Task: estimate the r2SCAN result for Nb4Ni2In5 (P2/m, monoclinic).
Answer: avg. Bader charge (Nb) 0.76 e, avg. Bader charge (Ni) -0.82 e and avg. Bader charge (In) -0.28 e

Q: What does r2SCAN+U give for Fe2PaWO8 (I-4m2)?
A: The avg. Bader charge (Fe) is 1.64 e, the avg. Bader charge (Pa) is 3.01 e, the avg. Bader charge (W) is 3.24 e and the avg. Bader charge (O) is -1.19 e.

Task: estimate the r2SCAN result for ScZr2Ru5B2 (P4/mbm).
Answer: avg. Bader charge (Sc) 1.45 e, avg. Bader charge (Zr) 1.67 e, avg. Bader charge (Ru) -0.83 e and avg. Bader charge (B) -0.33 e

Task: estimate the r2SCAN+rVV10 result for Ca2YGaTe5 (Cmc21).
Answer: avg. Bader charge (Ca) 1.51 e, avg. Bader charge (Y) 1.85 e, avg. Bader charge (Ga) 0.64 e and avg. Bader charge (Te) -1.10 e

Q: What does r2SCAN+rVV10 give for K2CrNpTe4 (P2/m, monoclinic)?
A: The avg. Bader charge (K) is 0.78 e, the avg. Bader charge (Cr) is 1.08 e, the avg. Bader charge (Np) is 1.66 e and the avg. Bader charge (Te) is -1.07 e.

Task: estimate the r2SCAN result for CaYRu4 (F-43m, cubic).
Answer: avg. Bader charge (Ca) 1.29 e, avg. Bader charge (Y) 1.64 e and avg. Bader charge (Ru) -0.73 e

Q: What does r2SCAN give for Pd2Cu4Au5 (P-1)?
A: The avg. Bader charge (Pd) is -0.09 e, the avg. Bader charge (Cu) is 0.36 e and the avg. Bader charge (Au) is -0.25 e.

Q: What does r2SCAN give for CaPdAg4 (F-43m, cubic)?
A: The avg. Bader charge (Ca) is 1.43 e, the avg. Bader charge (Pd) is -0.54 e and the avg. Bader charge (Ag) is -0.22 e.

Task: estimate the r2SCAN result for Pt4GaSb (P4/mmm, tetragonal).
Answer: avg. Bader charge (Pt) -0.50 e, avg. Bader charge (Ga) 0.93 e and avg. Bader charge (Sb) 1.05 e

Task: estimate the r2SCAN+rVV10 result for ordered Cs0.5Rb0.5SnBi (P3m1, trigonal).
Answer: avg. Bader charge (Cs) 0.68 e, avg. Bader charge (Rb) 0.72 e, avg. Bader charge (Sn) -0.11 e and avg. Bader charge (Bi) -0.60 e

Q: What does r2SCAN+rVV10 give for Ba2Rh3AgBi4 (P-4m2, tetragonal)?
A: The avg. Bader charge (Ba) is 1.26 e, the avg. Bader charge (Rh) is -0.70 e, the avg. Bader charge (Ag) is -0.24 e and the avg. Bader charge (Bi) is -0.04 e.

Task: estimate the r2SCAN result for PdPt2Sn4 (C2/m).
Answer: avg. Bader charge (Pd) -0.59 e, avg. Bader charge (Pt) -1.07 e and avg. Bader charge (Sn) 0.68 e

Q: What does r2SCAN+U+rVV10 give for WOF3 (C2/m, monoclinic)?
A: The avg. Bader charge (W) is 3.07 e, the avg. Bader charge (O) is -1.04 e and the avg. Bader charge (F) is -0.68 e.

Task: estimate the r2SCAN result for Hf4AuC3 (P63/mmc, hexagonal).
Answer: avg. Bader charge (Hf) 1.95 e, avg. Bader charge (Au) -1.38 e and avg. Bader charge (C) -2.13 e

Q: What does r2SCAN give for Zr4ZnC2 (Cmcm, orthorhombic)?
A: The avg. Bader charge (Zr) is 1.52 e, the avg. Bader charge (Zn) is -1.68 e and the avg. Bader charge (C) is -2.19 e.

Q: What does r2SCAN+rVV10 give for TlU2Se6 (Immm, orthorhombic)?
A: The avg. Bader charge (Tl) is 0.63 e, the avg. Bader charge (U) is 1.97 e and the avg. Bader charge (Se) is -0.76 e.

Task: estimate the r2SCAN result for RhPtIn4 (P4/mmm, tetragonal).
Answer: avg. Bader charge (Rh) -1.04 e, avg. Bader charge (Pt) -1.31 e and avg. Bader charge (In) 0.59 e

Q: What does r2SCAN give for Na2Be2Si3O9 (Pnma)?
A: The avg. Bader charge (Na) is 0.91 e, the avg. Bader charge (Be) is 1.77 e, the avg. Bader charge (Si) is 3.33 e and the avg. Bader charge (O) is -1.70 e.

Q: What does r2SCAN give for LaMg4Co (Pmma, orthorhombic)?
A: The avg. Bader charge (La) is 0.87 e, the avg. Bader charge (Mg) is 0.83 e and the avg. Bader charge (Co) is -3.86 e.

Task: estimate the r2SCAN result for Sr2Pd4AgSb3 (P-4m2, tetragonal).
Answer: avg. Bader charge (Sr) 1.45 e, avg. Bader charge (Pd) -0.63 e, avg. Bader charge (Ag) -0.10 e and avg. Bader charge (Sb) -0.09 e

Q: What does r2SCAN give for Nb3Co4B7 (Cmcm, orthorhombic)?
A: The avg. Bader charge (Nb) is 1.54 e, the avg. Bader charge (Co) is -0.07 e and the avg. Bader charge (B) is -0.62 e.

Q: What does r2SCAN give for NbMo5 (C2/m, monoclinic)?
A: The avg. Bader charge (Nb) is 0.67 e and the avg. Bader charge (Mo) is -0.13 e.

Q: What does r2SCAN give for ZrTa5 (Cmmm, orthorhombic)?
A: The avg. Bader charge (Zr) is 0.96 e and the avg. Bader charge (Ta) is -0.19 e.

Q: What does r2SCAN give for SrLaON (Pbcm, orthorhombic)?
A: The avg. Bader charge (Sr) is 1.51 e, the avg. Bader charge (La) is 1.84 e, the avg. Bader charge (O) is -1.51 e and the avg. Bader charge (N) is -1.84 e.

Task: estimate the r2SCAN+rVV10 result for Na2SmTbSe4 (P2/m, monoclinic).
Answer: avg. Bader charge (Na) 0.86 e, avg. Bader charge (Sm) 1.87 e, avg. Bader charge (Tb) 1.89 e and avg. Bader charge (Se) -1.37 e

Q: What does r2SCAN give for alpha-Zn3(BO3)(PO4)?
A: The avg. Bader charge (Zn) is 1.41 e, the avg. Bader charge (B) is 2.42 e, the avg. Bader charge (P) is 3.89 e and the avg. Bader charge (O) is -1.51 e.

Q: What does r2SCAN+U give for MnMoO4 (Cmcm, orthorhombic)?
A: The avg. Bader charge (Mn) is 1.63 e, the avg. Bader charge (Mo) is 2.75 e and the avg. Bader charge (O) is -1.10 e.

Q: What does r2SCAN+U+rVV10 give for In2CrTiF8 (P-1)?
A: The avg. Bader charge (In) is 0.94 e, the avg. Bader charge (Cr) is 2.07 e, the avg. Bader charge (Ti) is 2.22 e and the avg. Bader charge (F) is -0.77 e.

Task: estimate the r2SCAN result for Y2Ru2In3 (C2/m, monoclinic).
Answer: avg. Bader charge (Y) 1.61 e, avg. Bader charge (Ru) -1.37 e and avg. Bader charge (In) -0.16 e

Q: What does r2SCAN give for monoclinic GdAl3(BO3)4 (C2, monoclinic)?
A: The avg. Bader charge (Gd) is 2.24 e, the avg. Bader charge (Al) is 2.61 e, the avg. Bader charge (B) is 2.43 e and the avg. Bader charge (O) is -1.65 e.

Task: estimate the r2SCAN result for CaYRh2 (P4/mmm, tetragonal).
Answer: avg. Bader charge (Ca) 1.27 e, avg. Bader charge (Y) 1.59 e and avg. Bader charge (Rh) -1.43 e

Q: What does r2SCAN+rVV10 give for CuP4S3Br (P-1, triclinic)?
A: The avg. Bader charge (Cu) is 0.47 e, the avg. Bader charge (P) is 0.49 e, the avg. Bader charge (S) is -0.62 e and the avg. Bader charge (Br) is -0.55 e.